Calculated properties

According to optB88-vdW//rev-vdW-DF2, the surface step MoO(OH)Br$_2$* + H* → MoOBr$_2$* + H$_2$O* on the (321) face of molybdenum (remark: the same calculation in rev-vdW-DF2 missed its lab check; only an estimate, as no saddle converged; further bonds break past the saddle) has an activation barrier from the separately adsorbed reactants of 1.41 eV.
According to r²SCAN+rVV10//rev-vdW-DF2, the reaction Ru(EtCp)2* + O* → Ru(EtCp)* + cyclo[C(CH2CH3)(O)CHCHCHCH]* on Ru(10-15) (remark: the same calculation in rev-vdW-DF2 missed its lab check; a much lower path may exist; only an estimate, as no saddle converged) has an activation barrier from the separately adsorbed reactants of 1.63 eV.